DFT results

Ti3Pd4Sb4 (I-42m) by DFT (r2SCAN) (remark: signs depend on the cell's orientation) => EO coefficient r63 -0.04 pm/V, EO coefficient r41 0.02 pm/V
Zn2SiO4 (I-42m) by DFT (r2SCAN) (remark: signs depend on the cell's orientation) => EO coefficient r63 -0.13 pm/V
HfTi₂Pd₄Sb₄ (I4̄2m) by DFT (r2SCAN) (remark: signs depend on the cell's orientation) => EO coefficient r41 0.06 pm/V, EO coefficient r63 -0.05 pm/V
19H-SiC (P3m1) by DFT (r2SCAN) (remark: signs depend on the cell's orientation) => EO coefficient r51 0.29 pm/V, EO coefficient r13 0.28 pm/V, EO coefficient r33 -0.18 pm/V, EO coefficient r22 -0.07 pm/V
AlGeP (P3m1) by DFT (r2SCAN) (remark: signs depend on the cell's orientation) => EO coefficient r22 0.01 pm/V